Computed values

Within r²SCAN+rVV10, Zn₀.₆₇Mg₀.₃₃O, layered hexagonal, buckling suppressed by constraint, Ga dopant on 12.5% and compensating V_cation on 6.25% of cation sites (zero external stress, random alloy modelled by one Zn₂₃Mg₁₆Ga₆O₄₈ SQS) is found to have an effective coordination number of O of 4.3 and a mean bond length of O of 2.007 Å.

Within transition-state theory on HSE06-D3(BJ)//r²SCAN+rVV10, H2 adsorbed on amorphous Si3N4 with 4.3 NH2 and 4.3 NH per nm², carrying the product of N-H* + Ru(EtCp)2 → N-Ru(EtCp)* + EtCpH (surface cell area 1.16 nm², p = 10 Pa) (remark: not checked against measurements; one patch of a glass that a learned potential made; the precursor's own reaction is doubtful; the slab has a lower form) is found to have a log10 of the equilibrium fractional coverage by the intact molecule, ignoring reactions (250 °C) of -7.2.